First-principles data

At the LAK ΔSCF on r²SCAN geometries level, an In atom (neighbours O at 2.09, 2.12, 2.18 and 2.18 Å; H at 1.81 Å; nearest metal Zn at 2.87 Å; 1.81 Å from the defect) at interstitial H (charge -1; as H on metal; nearest metals In at 1.8 Å, Zn at 1.9 Å, Ga at 2.7 Å, Zn at 2.8 Å and In at 3.6 Å) in amorphous In-Ga-Zn oxide (In:Ga:Zn = 2:1:2) (remark: not checked against measurements; a learned potential made the glass; usually not the lowest form at this charge; includes a lasting rearrangement of the glass; without the cell's charged background, about 0.2 eV higher per unit of positive charge) shows a core-level In 3d binding-energy shift (relative to its element's mean in the defect-free film) of 0.06 eV. According to LAK ΔSCF on r²SCAN geometries, an In atom (neighbours O at 2.14, 2.14, 2.15, 2.20, 2.29 and 2.31 Å; nearest metal Zn at 2.98 Å; 2.65 Å from the defect) at interstitial H (charge +1; as a hydroxyl; nearest metals Zn at 2.4 Å, In at 2.5 Å, In at 2.6 Å, In at 2.7 Å and Zn at 2.8 Å) in amorphous In-Zn oxide (In:Zn = 2:1) (remark: not checked against measurements; a learned potential made the glass; without the cell's charged background, about 0.2 eV higher per unit of positive charge) has a core-level In 3d binding-energy shift (relative to its element's mean in the defect-free film) of 0.11 eV. According to LAK ΔSCF on r²SCAN geometries, an In atom (with a share of the trapped electrons; neighbours O at 2.11, 2.15, 2.24 and 2.38 Å; nearest metal In at 3.15 Å; 2.01 Å from the defect) at an O vacancy (charge 0; the missing O was bonded to 4 In; nearest metals In at 2.0 Å, In at 2.1 Å, In at 2.3 Å, In at 2.8 Å and In at 3.4 Å) in amorphous-phase In$_{2}$O$_{3}$ (remark: not checked against measurements; a learned potential made the glass; the structure isn't a minimum in HSE06; it may ionize in a larger cell) has a core-level In 3d binding-energy shift (relative to its element's mean in the defect-free film) of -0.17 eV. At the HSE06 ΔSCF on r²SCAN geometries level, a random atom in amorphous mixed oxide of indium, gallium and zinc in the atomic proportions 1:1:4 (no defects introduced) (remark: not checked against measurements; a learned potential made the glass) shows a core-level In 3d binding-energy shift (relative to its element's mean in the defect-free film, highest of 12 sites) of 0.36 eV, a scatter (1σ) of the core-level In 3d binding-energy shift (over 12 sites) of 0.21 eV, a core-level In 3d binding-energy shift (relative to its element's mean in the defect-free film, mean over the 9 sites where it's bonded to 5 O) of -0.03 eV, a core-level In 3d binding-energy shift (relative to its element's mean in the defect-free film, mean over the 3 sites where it's bonded to 6 O) of -0.09 eV, a core-level O 1s binding-energy shift (relative to its element's mean in the defect-free film, mean over 48 sites) of -0.03 eV and a core-level O 1s binding-energy shift (relative to its element's mean in the defect-free film, lowest of 48 sites) of -0.67 eV.